DFT results

Q: What does HSE06 hybrid DFT give for the Mn(Ti) defect in TiO2-II (Pbcn) (1 in every 8 substituted) (remark: doubtful: it includes the strain energy of another functional's geometry)?
A: The substitutional energy is 5.00 eV.

Task: estimate the HSE06 hybrid DFT result for the Fe(Ni) defect in Sr2NiSi3 (Pmm2) (1 in every 4 substituted) (remark: doubtful).
Answer: substitutional energy 0.92 eV